Calculated properties

compound	space group	case	functional	remark	result
monoclinic VHfSe$_{4}$	P2$_{1}$/m, #11	-	HSE06+D3(BJ)	doubtful: the cells may be in different spin or electronic states, so their differences needn't come from the stated change	net magnetic moment 0.2 μB per atom
monoclinic InPd$_{2}$	C2/m, #12	-	r²SCAN	-	shortest distance between two atoms 2.728 Å
hexagonal In$_{2}$Pt$_{4}$LaCa	P$\bar{6}$m2, #187	-	PET-OMAD-S (machine-learned potential)	-	volume 21 Å³ per atom
tetragonal LaMg$_{2}$Si$_{2}$	P4/mmm, #123	Pb$_{Si}$ defect, on 1 of 16 sublattice sites	r2SCAN+SOC	-	density of states within about 0.4 eV of the Fermi level 0.322 states/eV per atom
monoclinic Mo$_{2}$SeTe$_{3}$	Cm, #8	-	LDA	doubtful: it includes the strain energy of another functional's geometry	formation energy -0.4 eV per atom
cubic FeCrVSi	F$\bar{4}$3m, #216	-	PBEsol	-	elastic constant C12 183.7 GPa; elastic constant C44 142.5 GPa; largest spin moment on one atom 0.659 μB; Poisson's ratio (Hill average) 0.288; longitudinal speed of sound in a polycrystal 7.781 km/s; transverse speed of sound in a polycrystal 4.249 km/s
CsCl-type CoTi	-	Bi$_{Ti}$ defect, on 1 of 16 sublattice sites	PBEsol+DMFT	-	largest lasting moment of a d shell in the paramagnet 0.603 μB; largest instantaneous moment of a d shell 1.626 μB
tetragonal Ni$_{5}$Pd$_{4}$	I4/mmm, #139	neutral V$_{Ni}$ defect (next to 8 Ni and 4 Pd), supercell of 27 atoms	r²SCAN	-	density of states within about 0.4 eV of the Fermi level 1.060 states/eV per atom; spin polarisation near the Fermi level -74.76 %; largest spin moment on one atom 0.948 μB
β-MoSi2	P6222	Pt substituting for Si, 1 in 18	PBEsol	-	computed gap between filled and empty levels 0.000 eV
orthorhombic NiFe$_{3}$	Immm, #71	-	PBEsol	-	mean Fermi velocity 2.629 10⁵ m/s; spin polarisation near the Fermi level -57.98 %; largest spin moment on one atom 2.617 μB
tetragonal Co$_{2}$MnSi	P4/mmm, #123	neutral V$_{Co}$ defect, supercell of 32 atoms	r²SCAN	doubtful: the average over energy may be far from the value at the Fermi level itself, and can even change the other way	spin polarisation near the Fermi level 57.00 %
orthorhombic Au$_{3}$Pt(110) surface	Pmmm, #47	11.6 Å thick layer	HSE06	-	work function 5.3 eV
hexagonal SnPdZr	P6$_{3}$/mmc, #194	neutral V$_{Pd}$ defect, supercell of 36 atoms	HSE03	-	density of states within about 0.4 eV of the Fermi level 0.546 states/eV per atom
monoclinic SnPbSSe	P2$_{1}$/m, #11	neutral Pb$_{i}$ defect, 32-site supercell, all Δμ = 0 relative to the elemental phases	r²SCAN	doubtful	formation energy 2.1 eV
tetragonal AuPt$_{2}$(110) surface	I4/mmm, #139	5.9 Å thick layer	HSEsol	-	density of states within about 0.2 eV of the Fermi level 0.567 states/eV per atom
trigonal TiWC$_{2}$	P31m, #157	Nb$_{Ti}$ defect (3-fold site), on 1 of 9 sublattice sites	LDA	doubtful: it includes the strain energy of another functional's geometry	substitution energy 0.0 eV
orthorhombic Au$_{2}$AgGe	Cmcm, #63	-	r2SCAN-L	doubtful: it includes the strain energy of another functional's geometry	energy of mixing from Ag3Ge and Au3Ge in the P63/mmc structure -36.95 meV/atom
trigonal W$_{2}$Ta$_{2}$SSe$_{7}$	P3m1, #156	Bi$_{Se}$ defect (site 3 of 7), on 1 of 21 sublattice sites	r²SCAN	-	density of states within about 0.4 eV of the Fermi level 0.477 states/eV per atom
1T-TiTe2	P-3m1	Cr substituting for Ti, 1 in 9	vdW-DF-cx	-	density of states within about 0.4 eV of the Fermi level 0.488 states/eV per atom; spin polarisation near the Fermi level 4.14 %; net spin moment of the cell 2.765 μB; largest spin moment on one atom 2.740 μB
BaSrZnAl	R3m	neutral O interstitial, 28-atom cell, from the pure elements	PBEsol	-	formation energy -4.9 eV
monoclinic Al$_{2}$Ru$_{8}$TaZr$_{5}$	P2/m, #10	-	MGGAC	-	density of states within about 0.4 eV of the Fermi level 0.246 states/eV per atom
BaCaZn2Ga2	P-3m1	Al substituting for Ga, 1 in 8	r²SCAN	-	density of states within about 0.4 eV of the Fermi level 0.451 states/eV per atom
tetragonal GaTa$_{5}$Si$_{2}$	I4/mcm, #140	-	r²SCAN	-	density of states within about 0.4 eV of the Fermi level 0.254 states/eV per atom
AuCoS2	P2/c	(010) surface, 13.2 Å film	PBEsol	-	surface energy 0.7 J/m²
rhombohedral NbZr$_{3}$S$_{8}$	R$\bar{3}$m, #166	-	r2SCAN+rVV10	-	volume 22 Å³ per atom
rhombohedral MgSe	R3m, #160	P$_{Se}$ defect (site 3 of 3), on 1 of 12 sublattice sites	r2SCAN+D3(BJ)	-	net spin moment of the cell 1 μB; largest spin moment on one atom 0.311 μB
tetragonal In$_{2}$AgMnTe$_{4}$	I$\bar{4}$2m, #121	Re$_{Mn}$ defect, on 1 of 4 sublattice sites	PBEsol	-	substitution energy 2.7 eV
trigonal AlIn$_{2}$As$_{3}$	P$\bar{3}$m1, #164	-	PBEsol	-	volume 21 Å³ per atom
Sc2Pd2Sn	R-3m	(0001) surface, 14.7 Å film	LDA	-	work function 3.2 eV
L12 SnPt$_{3}$	-	Li$_{Sn}$ defect, on 1 of 8 sublattice sites	r2SCAN+rVV10	-	density of states within about 0.4 eV of the Fermi level 0.435 states/eV per atom
rhombohedral AlMo$_{4}$Nb$_{2}$Ti(10$\bar{1}$0) surface	R$\bar{3}$m, #166	3.9 Å thick layer	HSE06	-	density of states within about 0.2 eV of the Fermi level 0.696 states/eV per atom
NbNi2	Cmcm	(110) surface, 7.7 Å film	r²SCAN	-	density of states within about 0.2 eV of the Fermi level 0.545 states/eV per atom